First-principles data

DFT-PBEsol predicts that Ru(Ga)^× in trigonal Y6RuGa2 (P31m) (27-atom cell, μ_i = μ_i(pure element)) has an energy of formation of 1.0 eV.

AM05 gives Mg(Y)^× in cubic MgY3N (Pm-3m) (40-atom cell, μ_i = μ_i(pure element)) (remark: doubtful: it includes the strain energy of another functional's geometry) an energy of formation of 1.0 eV.

DFT-HSE06 predicts that V(Ti)^× (8-fold site) in hexagonal Ti5Ge3N (P63/mcm) (36-atom cell, μ_i = μ_i(pure element)) (remark: doubtful: it includes the strain energy of another functional's geometry) has an energy of formation of 2.5 eV.

DFT-HSE06 predicts that a neutral Zr-on-La antisite (14-fold site) in La2Zr2GeO9 (C2/m) (28-atom cell, from the pure elements) (remark: doubtful: it includes the strain energy of another functional's geometry) has an energy of formation of 3.6 eV.

r2SCAN+rVV10 gives V(C)^× (site 2 of 2) in monoclinic Zr5NbC6 (C2/m) (36-atom cell, μ_i = μ_i(pure element)) an energy of formation of 1.3 eV.

MACE-MPA-0 (machine-learned potential) predicts that Cu(Mg)^× in cubic MgCuP (F-43m) (24-atom cell, μ_i = μ_i(pure element)) has an energy of formation of 0.8 eV.

r2SCAN+D3(BJ)-ATM predicts that Hg(Pd)^× (11-fold site) in tetragonal Pd5HgAs (P4/mmm) (28-atom cell, μ_i = μ_i(pure element)) has an energy of formation of 0.8 eV.

DFT-HSE06 gives Rh(La)^× in trigonal La3Rh2AgIn3 (P31m) (27-atom cell, μ_i = μ_i(pure element)) (remark: doubtful: it includes the strain energy of another functional's geometry) an energy of formation of 2.0 eV.

DFT-HSE06 predicts that Sn(Pb)^× in rhombohedral PbBi2SnO6 (R-3) (40-atom cell, μ_i = μ_i(pure element)) (remark: doubtful: it includes the strain energy of another functional's geometry) has an energy of formation of 0.5 eV.

r2SCAN+D3(BJ)-ATM predicts that Ti(Al)^× (site 1 of 3) in orthorhombic Ti2Cu3Al3 (Pmmm) (32-atom cell, μ_i = μ_i(pure element)) has an energy of formation of 0.9 eV.

MACE-MPA-0 (machine-learned potential) gives V(B)^× in cubic Ti2Ir6B (Fm-3m) (36-atom cell, μ_i = μ_i(pure element)) an energy of formation of 0.7 eV.

r2SCAN+rVV10 gives V(Ni)^× in tetragonal La2NiN2 (I4/mmm) (25-atom cell, μ_i = μ_i(pure element)) an energy of formation of 1.4 eV.